{"formula": "ferroelectric Pca2_1 Hf0.5Zr0.5O2(111) film sandwiched between Ru(0001) electrodes under short-circuit conditions", "case": "6 cation planes thick, ordered alloy, hcp Ru strained to fit the film, abrupt single-domain model, polarization counted from cubic fluorite, with 1 O added for each outermost cation at its top interface, polarized toward the top interface, at the interface that the polarization points away from", "xc": "r2SCAN+rVV10", "remark": "not checked against measurements", "areal density of contacts from the film's Hf to the electrode's Ru [per nm²]": 15.5, "shortest length of contacts from the film's Hf to the electrode's Ru [Å]": 3.00, "mean length of contacts from the film's Hf to the electrode's Ru [Å]": 3.43}